First-principles data

Compound & System & Functional & Remark & Result \\
\hline
O-deficient site (V_O) with added H close to the a-ZrO₂/a-Al₂O₃ interface & within non-crystalline ZrO₂, 5.4 Å from interface no. 1 & HSE06 & one site in one model; its depth differs with its charge; this method missed its lab check & Fermi-contact term A_iso for Zr-91, atom of highest spin density, q = 0 -29.7 MHz \\
O vacancy near the interface of ZrO₂/SiO₂ on Si(001) & a-ZrO₂, 4.7 Å from interface 3 = 2nd SiO₂/ZrO₂ interface, 3×Zr coordination & HSE06 & one site in one model; this method missed its lab check & Fermi-contact term A_iso for Zr-91, atom of highest spin density, q = -1 31.8 MHz \\
missing oxygen atom near the interface of o-Hf₀.₅Zr₀.₅O₂(100) on a-Al₂O₃ & site bonded to 1 Hf and 2 Zr, 3.3 Å on the orthorhombic Hf₀.₅Zr₀.₅O₂ side of interface 1 & HSE06 & one site in one model; this method missed its lab check & Fermi-contact term A_iso for Zr-91, atom of highest spin density, q = -1 16.9 MHz \\
O vacancy with added S near the interface of orthorhombic Hf₀.₅Zr₀.₅O₂(100) on amorphous SiO₂ & depth into orthorhombic Hf₀.₅Zr₀.₅O₂ from interface 1: 0.3 Å & HSE06 & one site in one model; this method missed its lab check & Fermi-contact term A_iso for Zr-91, atom of highest spin density, q = -1 120.0 MHz \\